Calculated properties

* bare Ru(10-10) following oxygen adsorption, 8.7 × 10¹⁴ cm⁻² O added, periodic surface cell, 0.92 nm² in area: RPBE//r2SCAN+rVV10 (remark: r2SCAN+rVV10 missed its lab check on level shifts; r2SCAN+rVV10's magnetism here may be an artefact) work function 5.83 eV, change in work function from the unmodified surface 1.26 eV
* TiAl (P4/mmm), free-standing 0.45 nm diameter [100] nanowire, indices of the four-atom cell, 4 atoms per repeat, as Al2Ti2: PBEsol on rescaled r2SCAN geometries (remark: this method missed its lab check on elements' work functions) work function 3.69 eV
* intermetallic PtAl (No. 198), freestanding (100) thin film (t = 0.49 nm), 4 layers of atoms, each face ending in aluminum and platinum, cut 0.92 Å above the Al/Pt layer beneath: DFT (r2SCAN) (remark: this method missed its lab check on elements' work functions) work function 4.78 eV
* coherent epitaxial Ta film on W(110), film thickness 1 ML: r2SCAN+rVV10 work function 4.99 eV, shortest distance from the first layer to substrate W 2.76 Å, Bader charge per atom of the first layer 0.15 e, magnitude of the top layer's Hirshfeld spin moment per atom 0.00 μB, top layer's d-band centre relative to the Fermi level 1.09 eV
* H/Co(0001) adlayer system with atomic H, slab area 0.85 × 10⁻¹⁴ cm² per cell: rev-vdW-DF2 work function (9.4 per nm²) 5.21 eV, mean Bader charge per adsorbate (9.4 per nm²) -0.29 e, work function (11.8 per nm²) 5.20 eV, mean Bader charge per adsorbate (11.8 per nm²) -0.28 e, work function (14.1 per nm²) 5.16 eV, mean Bader charge per adsorbate (14.1 per nm²) -0.27 e
* coherent epitaxial V film on Al(110), film thickness 1 ML: r2SCAN+rVV10 work function 3.91 eV, shortest distance from the first layer to substrate Al 2.63 Å, magnitude of the top layer's Hirshfeld spin moment per atom 2.90 μB, top layer's d-band centre relative to the Fermi level 0.89 eV
* adlayer of Cp on Mo(321), slab area 1.11 × 10⁻¹⁴ cm² per cell: rev-vdW-DF2 (remark: a forced packing, past saturation) work function (4.5 per nm²) 3.94 eV, mean Bader charge per adsorbate (4.5 per nm²) -0.91 e, work function (5.4 per nm²) 4.10 eV, mean Bader charge per adsorbate (5.4 per nm²) -0.89 e
* CoSi2 (cobalt disilicide) (No. 225), freestanding 1.63-nm-diameter nanowire oriented along the [110] direction, 63-atom Co21Si42 repeat unit: DFT (r2SCAN) (remark: this method missed its lab check on elements' work functions) work function 4.90 eV
* adlayer of dmap on Al-terminated θ-CuAl2(001), 1.83 nm² cell, dmap: 1-dimethylamino-2-propoxide: rev-vdW-DF2 work function (2.2 per nm²) 2.15 eV, mean Bader charge per adsorbate (2.2 per nm²) -1.05 e, work function (2.7 per nm²) 2.32 eV, mean Bader charge per adsorbate (2.7 per nm²) -1.00 e, work function (3.8 per nm²) 2.64 eV, mean Bader charge per adsorbate (3.8 per nm²) -0.96 e
* intermetallic IrAl (No. 221), freestanding (110) thin film (t = 1.91 nm), 9-layer slab: DFT (r2SCAN) (remark: this method missed its lab check on elements' work functions) work function 5.11 eV
* coherent epitaxial Ti film on Hf(0001), film thickness 1 ML: r2SCAN+rVV10 (remark: the slab's magnetism may be an artefact) work function 3.90 eV, shortest distance from the first layer to substrate Hf 2.90 Å, magnitude of the top layer's Hirshfeld spin moment per atom 1.30 μB, top layer's d-band centre relative to the Fermi level 1.04 eV
* coherent epitaxial W film on Ir(110), 2 ML thick: r2SCAN+rVV10 work function 4.41 eV, shortest distance from the first layer to substrate Ir 2.69 Å, Bader charge per atom of the first layer 0.62 e, magnitude of the top layer's Hirshfeld spin moment per atom 0.21 μB, top layer's d-band centre relative to the Fermi level 0.06 eV